optB88-vdW//r2SCAN+rVV10 gives the reaction [C4H9S]* + Ru(tmm)(CO)3 → [C4H9S]Ru(tmm)(CO)2* + CO (Ru(tmm)(CO)3 = tricarbonyl(trimethylenemethane)ruthenium) at a full inhibitor layer of butanethiol (bound by BuSH + OH* → C4H9S* + H2O; 3.3 per nm²) on amorphous HfO2 with 6.7 OH per nm² (1.19 nm² cell) (remark: not checked against measurements; an unconfirmed saddle; one patch of a glass that a learned potential made) an apparent activation energy relative to the separated reactants of 0.76 eV and an activation energy from the adsorbed state of 1.60 eV. rev-vdW-DF2 on r2SCAN+rVV10 geometries predicts that the reaction Si-N + H2S → Si-SH + H-N of one molecule with one Si-N bond in hydrogenated amorphous silicon carbonitride (a-SiCN:H, 39 at.% H, Si₃₆N₂₂C₂₈H₅₄ cell) (one site selected for a low-lying product, d(Si–N) = 1.79 Å, ∠Si–N–Si = 112° and 127° involving this bond, attacked Si with 4 N neighbors, leaving N with 3 Si) (remark: barely checked against measurements; the glass is a bond-switching model; probably about 0.2 eV too low, to judge by coupled cluster on molecules) has a transition-state energy relative to the gas-phase molecule and pristine glass of 3.86 eV and an activation energy relative to the molecule's lowest-energy state next to the bond of 4.25 eV. rev-vdW-DF2//r2SCAN+rVV10 gives the reaction O-H* + RuO4 → O-RuO3(OH)* on hydroxylated m-ZrO₂(1̄11), bridging OH coverage 4.5 nm⁻² (1.33 nm² surface unit cell) (remark: r2SCAN+rVV10 missed its lab check on barriers) an apparent activation energy relative to the separated reactants of -0.13 eV. rev-vdW-DF2//r2SCAN+rVV10 gives the reaction [CHO2]* + Ru(tmm)(CO)3 → [CHO2]Ru(tmm)(CO)2* + CO (Ru(tmm)(CO)3 = tricarbonyl(trimethylenemethane)ruthenium) at a full inhibitor layer of HCOOH (bound by HCOOH + OH* → CHO2* + H2O; 4.1 per nm²) on amorphous SiO₂ surface with an OH density of 4.1 nm⁻² (1.45 nm² surface unit cell) (remark: not checked against measurements; an unconfirmed saddle; one patch of a glass that a learned potential made; the slab has a lower form) an apparent activation energy relative to the separated reactants of 1.48 eV and an activation energy from the adsorbed state of 1.94 eV. optB88-vdW//r2SCAN+rVV10 gives the reaction Hf(NMe2)4 → Hf(NMe2)3* + NMe2* (Hf(NMe2)4 = tetrakis(dimethylamido)hafnium) at a full inhibitor layer of aniline (bound by aniline + OH* → C6H6N* + H2O; 4.2 per nm²) on Cu2O(100) with 5.6 bridging OH per nm² (a model of copper's native oxide) (1.43 nm² cell) (remark: not checked against measurements; from a constrained structure, not a true saddle) an apparent activation energy relative to the separated reactants of 4.61 eV and an activation energy from the adsorbed state of 5.54 eV. PBE0-D3(BJ) on r2SCAN+rVV10 geometries gives the reaction Si-O + NH3 → Si-NH2 + H-O of one molecule with one Si-O bond in organosilicate glass (SiCOH) with one methyl group to three Si (modelled as Si30C10O55H30) (mean over 3 typical bonds) (remark: barely checked against measurements; the glass is a bond-switching model; probably about 0.2 eV too low, to judge by coupled cluster on molecules) a transition-state energy relative to the gas-phase molecule and pristine glass of 1.69 eV and an activation energy relative to the molecule's lowest-energy state next to the bond of 1.48 eV. r2SCAN+rVV10 predicts that the reaction Si-H* + Hf(NMe2)4 → Si-NMe2* + HfH(NMe2)3 (Hf(NMe2)4 = tetrakis(dimethylamido)hafnium) at a full inhibitor layer of butylphosphonic acid (bound by BuPO3H2 + H* → PC4H10O3* + H2; 5.1 per nm²) on Si(100)-(2×1), with one H on each dimer atom (1.18 nm² cell) (remark: not checked against measurements; a surface atom is drawn up, over an unknown barrier; from a constrained structure, not a true saddle; other bonds change too) has an apparent activation energy relative to the separated reactants of 5.31 eV and an activation energy from the adsorbed state of 6.05 eV. optB88-vdW//r2SCAN+rVV10 predicts that the reaction [C4H7O2]* + HfCp(NMe2)3 → NMe2* + [C4H7O2]Hf(C5H5)(NMe2)2* (HfCp(NMe2)3 = (cyclopentadienyl)tris(dimethylamido)hafnium) at a full inhibitor layer of butanoic acid (bound by nPrCOOH → C4H7O2* + ½ H2; 6.3 per nm²), less one molecule per cell, on bare Ru(0001) (1.57 nm² cell) (remark: not checked against measurements; a structure isn't fully relaxed; a surface atom is drawn up, over an unknown barrier; from a constrained structure, not a true saddle; its electronic state is in doubt) has an apparent activation energy relative to the separated reactants of 5.82 eV and an activation energy from the adsorbed state of 6.66 eV.